First-principles data

compound & system & functional & remark & result \\
\hline
an interstitial N2 molecule in amorphous Ga2O3 & Fermi level at the conduction band minimum, against N2 gas & HISS & a learned potential made the glass; not checked against measurements; without dispersion & standard deviation of the defect formation energy over void-adjacent sites (q = 0) 0.57 eV \\
molecule of N$_2$ occupying an interstice of an amorphous InGaZnO$_4$ network quenched at 270 kelvin per picosecond & n-type limit with E$_F$ at the CBM, vs. N$_2$ gas & hybrid DFT (HSE06) & a learned potential made the glass; not checked against measurements; without dispersion & standard deviation of the defect formation energy over void-adjacent sites (q = 0) 0.34 eV \\
molecule of N$_2$ occupying an interstice in an amorphous oxide of In and Zn in the atomic ratio 1:3 & n-type limit with E$_F$ at the CBM, vs. N$_2$ gas & DFT (r2SCAN) & a learned potential made the glass; not checked against measurements; without dispersion & standard deviation of the defect formation energy over void-adjacent sites (q = 0) 0.46 eV \\
single H$_2$ molecule in an interstitial position in amorphous In$_2$O$_3$ & n-type limit with E$_F$ at the CBM, vs. H$_2$ gas & DFT (r2SCAN) & a learned potential made the glass; not checked against measurements & std. dev. of E$_{form}$ among sites neighboring voids where H$_2$ does not dissociate (charge 0) 0.06 eV \\
interstitial H$_2$ in a-InGaZnO with In:Ga:Zn = 1:3:6 & n-type limit with E$_F$ at the CBM, vs. H$_2$ gas & hybrid DFT (HSE06) & a learned potential made the glass; not checked against measurements & std. dev. of E$_{form}$ among sites neighboring voids where H$_2$ does not dissociate (charge 0) 0.11 eV \\
molecule of O$_2$ occupying an interstice in an amorphous oxide of In and Ga in the atomic ratio 1:1 & n-type limit with E$_F$ at the CBM, vs. O$_2$ gas & HSE06 (relaxed in HSE06) & a learned potential made the glass; not checked against measurements, and a related check on crystals missed; without dispersion & standard deviation of the defect formation energy over void-adjacent sites (q = 0) 0.41 eV; standard deviation of the defect formation energy over void-adjacent sites (q = -1) 0.27 eV; standard deviation of the defect formation energy over void-adjacent sites (q = -2) 0.54 eV \\